Calculated properties

CaHgBr<sub>2</sub> (R-3m), (11-20) slab, thickness t = 10.4 Å
functional: HSE06
calculated lowest direct bandgap: 3.612 eV

SrInGeH (P3m1), arsenic substitutional on germanium, substituted fraction x = 1/9
functional: r²SCAN
lattice parameter along the a axis: 4.444 Å
c: 5.143 Å
average distance from the dopant site to its 3 nearest neighbors: 2.712 Å
per-atom volume change ΔV/V<sub>0</sub>: 0.213 %

Ba<sub>2</sub>SnGe (Amm2)
functional: r²SCAN
mean atomic volume: 36.5 A^3/atom

LaPd<sub>4</sub>Zn (Cmmm), neutral palladium monovacancy (8-fold site), 36-atom supercell, referenced to the pure elements
functional: r2SCAN+SOC
remark: doubtful: it includes the strain energy of another functional's geometry
E<sub>form</sub>: 1.73 eV

K<sub>4</sub>BeP<sub>2</sub> (R-3m), (11-20) slab, thickness t = 8.3 Å
functional: PBEsol
ionization potential: 2.75 eV

Zn<sub>4</sub>Cd<sub>2</sub>SnO<sub>8</sub> (I4/mmm)
functional: PBEsol
ΔH<sub>f</sub>: -1.28 eV atom⁻¹

HfTi2Ga2 (P4/mbm), (100) surface, 3.6 Å film
functional: r2SCAN+SOC
DOS within ~0.2 eV of E<sub>F</sub>: 1.332 states/eV per atom

Ta<sub>3</sub>W<sub>2</sub>Mo (P2/m)
functional: EAM (force field)
modulus of rigidity (Hill average): 99.29 GPa
polycrystalline Young's modulus (Hill): 261.6 GPa
Poisson's ratio (Voigt–Reuss–Hill average): 0.317
polycrystalline longitudinal sound velocity: 4.732 km s⁻¹
polycrystalline transverse sound velocity: 2.448 km s⁻¹
Debye temperature Θ<sub>D</sub> from the average sound velocity: 318.5 K

Ge<sub>2</sub>Mg<sub>2</sub>S<sub>3</sub>Te (Cm)
functional: r²SCAN
calculated electronic band gap: 1.09 eV

Sn<sub>8</sub>Ge<sub>2</sub>S<sub>9</sub>Se (P1), neutral tin on the sulfur site (site 5 of 9), 40-atom supercell, referenced to the pure elements
functional: PBEsol
E<sub>form</sub>: 2.01 eV

TaRuCoAl (F-43m)
functional: PBEsol
DOS within ~0.4 eV of E<sub>F</sub>: 0.607 states/eV per atom
spin polarization around the Fermi energy: 36.62 %
largest atomic spin magnetic moment: 0.779 μB

W2Mo2Co (Cm)
functional: EAM (force field)
modulus of rigidity (Hill average): 105.9 GPa
polycrystalline Young's modulus (Hill): 277.0 GPa
Poisson's ratio (Voigt–Reuss–Hill average): 0.308
polycrystalline longitudinal sound velocity: 5.322 km s⁻¹
polycrystalline transverse sound velocity: 2.805 km s⁻¹
Debye temperature Θ<sub>D</sub> from the average sound velocity: 376.4 K

Bi<sub>5</sub>SbTe<sub>9</sub> (P3m1), tin substitutional on bismuth (site 4 of 5), substituted fraction x = 1/15
functional: HSE06+D3(BJ)
calculated largest eigenvalue gap in the neighborhood of the Fermi level: 0.479 eV
calculated electronic gap between occupied and empty levels: 0.000 eV

CdInPSe (R3m)
functional: LDA
remark: doubtful: it includes the strain energy of another functional's geometry
ΔH<sub>f</sub>: -0.35 eV atom⁻¹

VN (I4<sub>1</sub>md), (110) slab, thickness t = 5.6 Å
functional: HISS
calculated lowest direct bandgap: 1.404 eV

Al<sub>2</sub>PAs (R3), zinc substitutional on aluminum (site 3 of 4), substituted fraction x = 1/16
functional: r²SCAN
lattice parameter along the a axis: 9.667 Å
c: 11.84 Å
average distance from the dopant site to its 4 nearest neighbors: 2.460 Å
per-atom volume change ΔV/V<sub>0</sub>: -0.440 %

GaSBr (Pmn2<sub>1</sub>)
functional: r2SCAN+D3(BJ)
calculated largest eigenvalue gap in the neighborhood of the Fermi level: 2.646 eV
calculated electronic gap between occupied and empty levels: 2.646 eV

AgAu2VSe4 (P-42m)
functional: SCAN+rVV10
hole effective mass (harmonic mean over directions): 0.375 mₑ

Ge<sub>5</sub>Si (C2/m), (100) slab, 11.9 Å thick hydrogen-passivated film
functional: r²SCAN
ionization potential: 4.45 eV

AuI (C2/m), sheet, 2 layers
functional: sX-LDA
electron affinity (EA): 3.50 eV

Pd<sub>7</sub>Al<sub>3</sub> (C2/m), (110) slab, thickness t = 3.9 Å
functional: PBEsol
remark: doubtful
DOS within ~0.2 eV of E<sub>F</sub>: 0.395 states/eV per atom

V6CuAg3 (Amm2)
functional: r²SCAN
ΔH<sub>f</sub>: 0.16 eV atom⁻¹

NiSe2O5 (C2/c), Fe substituting for Ni, 1 in 4
functional: optB88-vdW
remark: doubtful: the moment doesn't fit the electron count, so bands are partly filled on this k-mesh
total magnetic moment per cell: 2.138 μB
largest atomic spin magnetic moment: 3.640 μB

ZrCo<sub>2</sub>P<sub>2</sub> (I4/mmm), (100) slab, thickness t = 7.3 Å
functional: PBEsol
surface energy: 2.19 J m-2